Calculated properties

Q: What does PBEsol ΔSCF on r2SCAN+rVV10 geometries give for a C atom (in C6H16O4V; bonded to 3 H and C; one of 4 alike) of the adsorbed product of the step O-VO(OiPr)2* + H2O → O-V(OH)2(OiPr)2* (earlier: VO(OiPr)3 binds at O-H and loses OiPr as iPrOH) on (101)-oriented α-cristobalite SiO₂ with a single-silanol surface concentration of 4.9 × 10¹⁴ cm⁻² (adsorbate coverage of 0.61 per nm²) (remark: not checked against measurements; the product may have lower forms)?
A: The core-level C 1s binding-energy shift (relative to C bonded to 3 H and C in gaseous VO(OiPr)3) is -0.23 eV.

Task: estimate the PBEsol result for the band of the O-H stretch of hydrogen-bonded OH bonded to three Hf (one mode per cell) at the reacting site after the step O-H* + O-MoO2Cl* → (O)2MoO2* + HCl (earlier: MoO2Cl2 binds at O-H and loses Cl as HCl) on hydroxylated (1̄11) face of monoclinic-phase HfO₂ with singly coordinated OH at 2.3 nm⁻² and bridging OH at 2.3 nm⁻² (lateral cell size 1.3 nm²) (remark: such values missed their lab check in r2SCAN+rVV10; other bonds also changed, which the equation doesn't show; the product may have lower forms).
Answer: ν̃_harm 3380 cm⁻¹

Q: What does PBEsol on rescaled r2SCAN geometries give for an unsupported nanowire of diameter 0.96 nm with its axis along [110], made of ruthenium monosilicide (No. 221) (wire stoichiometry Ru₁₂Si₁₂, 24 atoms in the 1D unit cell) (remark: this method missed its lab check on elements' work functions)?
A: The work function Φ is 4.47 eV.

Task: estimate the ωB97M-V/C-PCM//B3LYP-D4 result for the aqueous cleavage of the Ga-N bond of GaF2(H2O)-NHGa(OH)2(H2O) (a cluster model of GaN) by OH⁻ (3 further explicit waters, etchant at 1 mol/L, hydrolysis) (remark: this method missed its lab check; the change with temperature is unreliable; the metal has fewer neighbors than in many solids, so may react far more easily than its film; the metal may hold too few waters; ωB97M-V's barriers on metals are below measured ones; forms with a further bridge, which can be much lower, were left out).
Answer: log10(k_Eyring/s⁻¹) per bond at 80 °C with 1 mol/L etchant 6.3

Q: What does r2SCAN give for an extra Co atom in amorphous SiOₓ with x = 1.75 (defect charge 0, ensemble average over cells) (remark: the glass is a bond-switching model)?
A: The total spin moment at the transition state (TS) of the hop is 1 Bohr magnetons, the nearest-neighbour distance of Co at the migration saddle point is 2.00 Å and the E_strain(TS) of the amorphous host, migration is 1.71 eV.

Task: estimate the HSE06 ΔSCF on r2SCAN geometries result for the O atom (of those within 4 Å) whose 1s level changes most at an O vacancy holding one H (charge +1) in amorphous In-Ga oxide (In:Ga = 3:1) (remark: not checked against measurements; a learned potential made the glass; without the cell's charged background, about 0.2 eV higher per unit of positive charge; some sites aren't minima in HSE06; some sites include a lasting rearrangement of the glass).
Answer: mean O 1s core-level binding-energy shift over 24 sites (relative to the O mean in the defect-free film) 0.20 eV, E_b(O 1s, lowest of 24 sites) − E_b(O 1s, defect-free film mean) -0.53 eV, XPS binding-energy shift of O 1s from the oxygen average in the defect-free film (highest value among 24 sites) 0.84 eV, average O 1s BE shift for the 4 sites with 2 In and 1 Ga nearest neighbors (vs. the O mean in the defect-free film) 0.11 eV, O 1s BE shift vs. the defect-free film's O mean (average of the 4 sites with 3 In as bonded neighbors) -0.02 eV and average O 1s BE shift for the 5 sites with 3 In and 1 Ga nearest neighbors (vs. the O mean in the defect-free film) 0.33 eV

Q: What does HSE06 give for a Li-on-Mg substitution neighboring a B-on-Mg substitution (LiMg–BMg) in rocksalt magnesium oxide (charge -1, spin 1/2, about Cs symmetry, nucleus: O with 5 Mg at 1.96 to 2.05 Å, 2.8 Å from the atom with the most spin, mean of 2 alike)?
A: The ¹⁷O principal hyperfine coupling constant (smallest in magnitude) is -36.2 MHz, the oxygen-17 hyperfine interaction tensor eigenvalue with the middle absolute value is -36.2 MHz, the ¹⁷O A-tensor eigenvalue of largest magnitude is -48.7 MHz and the A_iso^core(¹⁷O) is 2.54 MHz.

Q: What does harmonic transition-state theory on rev-vdW-DF2 give for the reaction TiCp2* → Ti(Cp)* + (Cp)* on Si-terminated TiSi(210) (axes b < c < a) (remark: this method missed its lab check on barriers; the surface itself rearranges; DFT didn't follow the whole path)?
A: The log10(k_f/s⁻¹) at 200 °C is 5.5, the log10(k_f/s⁻¹) at 300 °C is 6.9 and the log10(k_f/s⁻¹) at 400 °C is 7.9.

Q: What does ωB97M-V//r2SCAN+rVV10 give for SiH₂I₂(ads) on bare β-phase Si₃N₄(0001) (molecularly adsorbed at 0.67 per nm²) (remark: not checked against measurements; the surface is metastable, as it has a lower form; at best metastable, as a reacted form is lower in r2SCAN+rVV10)?
A: The adsorption energy, defined as E(adsorbate/surface) − E(surface) − E(free adsorbate) is -1.47 eV.

Task: estimate the B2GP-PLYP-D3(BJ)//ωB97X-D3(BJ) result for NiPr₂⁻ formation from SeH(NiPr₂) by gas-phase DEA with loss of neutral SeH (remark: not checked against measurements).
Answer: reaction threshold energy from thermochemistry at 0 K 1.19 eV

Q: What does PBEsol give for S diffusion along the Σ11 (113)[11̄0] symmetric tilt grain boundary in fcc Au (remark: the same calculation in r2SCAN missed its lab check)?
A: The migration barrier of the S_Au–V_Au complex in the [11̄0] direction is 0.62 eV, the migration barrier of the S_Au–V_Au complex in the [332̄] direction is 0.77 eV, the E_m(S_i) along [11̄0], interstitial or interstitialcy is 0.57 eV and the E_m(S_i) along [332̄], interstitial or interstitialcy is 0.68 eV.

Q: What does rev-vdW-DF2 give for the reaction CH3OH* → CH3* + OH* on Ru(10-15) precovered with 1.2 dmbd per nm² (1.69 nm² cell, dmbd: 2,3-dimethylbutadiene) (remark: this method missed its lab check on clean surfaces' barriers)?
A: The E_a from the adsorbed reactant is 1.28 eV, the E_TS − E(separately adsorbed products) is 2.76 eV and the transition-state energy referenced to the vapour-phase reactant is 0.33 eV.

Task: estimate the RPBE//rev-vdW-DF2 result for the reaction SiH4* → SiH3* + H* on Mo(110) precovered with 6.2 I per nm² (1.12 nm² cell) (remark: not checked against measurements; the layer rearranges into a higher form than its reference, and a lower one may exist; it may split as it lands; an adsorbed state may be short-lived).
Answer: reaction energy with each species adsorbed separately -0.93 eV

Task: estimate the LAK on r2SCAN geometries result for an O atom (bonded to 1 Ga and 3 Zn at 1.86 to 2.12 Å) in amorphous Ga-Zn oxide (Ga:Zn = 1:2) (defect-free, quenched sample 7) (remark: such values missed their lab check; a learned potential made the glass).
Answer: C_Q(¹⁷O) -2.68 MHz

Q: What does r2SCAN give for wurtzite CdS, space group P6₃mc (No. 186), doped with Cl at 2.78% of the S sites (5.5×10^20 cm^-3) (ordered neutral dopants, lattice constants fixed at pristine r2SCAN+rVV10 values) (remark: not checked against measurements)?
A: The change in the Fermi level's height above the CBM on including SOC (rigid bands of the undoped host filled with as many electrons) is 0.000 eV.

Q: What does r2SCAN with HSE06 band edges give for vanadium (V, which isn't a vacancy) on Ge's site in rutile GeO2 (P42/mnm) (in the growth that favours it most, with chemical potentials relative to the elements of -3.96 eV for V and -1.5 eV for Ge) (remark: not checked against measurements)?
A: The formation energy at the VBM for charge state +1 is -1.31 eV, the formation energy at the VBM for charge state 0 is 0.03 eV, the formation energy at the VBM for charge state -1 is 3.20 eV and the formation energy with the Fermi level at midgap is 0.03 eV.